| formula | space group | system | functional | remark | result |
|---|---|---|---|---|---|
| Sr2CaAl | P4mm | - | r2SCAN-L | - | density of states within about 0.2 eV of the Fermi level 0.940 states/eV per atom |
| Lu2Si2O7 | C2/m | -1.5% biaxial strain in the (100) plane | DFT (r2SCAN) | - | energy relative to the unstrained cell 3.940 meV/atom; mean in-plane stress, positive in tension -3.362 GPa |
| Ca2Rh | I4/mcm | - | hybrid DFT (HSE06) | - | density of states within about 0.2 eV of the Fermi level 0.457 states/eV per atom |
| SrAl2As2 | P63/mmc | - | PET-OMAD-S (machine-learned potential) | - | lowest optical phonon at the zone centre (negative if imaginary) 48.16 cm⁻¹ |
| IrCuAl4 | P4/mcc | - | OFR2 | - | calculated band gap 0.00 eV |
| CuGaZn | P4/nmm | - | DFT (r2SCAN) | - | formation energy -0.01 eV/atom |
| Cd4SSe2Te | R3m | +2% biaxial strain in the (10-10) plane, other dimensions held | Stillinger-Weber (force field) | without LO-TO splitting | highest zone-center phonon 340 cm-1 |
| RbCu3TeSe | P3m1 | - | DFT (r2SCAN) | - | hole mass (harmonic mean over directions) 0.529 m_e |
| TaV2MoO6 | R3 | at 5 GPa | PBEsol+SOC | doubtful | calculated band gap 0.00 eV |
| KTaAs2 | I-42d | - | GW (G₀W₀@PBEsol) | - | calculated smallest direct gap 1.264 eV |
| SrFeN | P4/nmm | - | DFT (PBEsol) | - | calculated band gap 0.00 eV |
| BaMgZn2Al2 | P-3m1 | - | MACE-MPA-0 (machine-learned potential) | - | elastic constant C44 16.83 GPa; Poisson's ratio (Hill average) 0.273; longitudinal speed of sound in a polycrystal 4.148 km/s; transverse speed of sound in a polycrystal 2.317 km/s; elastic Debye temperature 269.3 K |